DFT results

Task: estimate the r2SCAN+rVV10 result for Au2Sb2Sr3 in C2/m, No. 12.
Answer: principal EFG component Vzz at the Au site 38.0 ×10²¹ V/m², asymmetry parameter of the electric field gradient at Au 0.22, size of the Au NMR quadrupolar coupling CQ 503 MHz and highest ν_NQR(Au) 253 MHz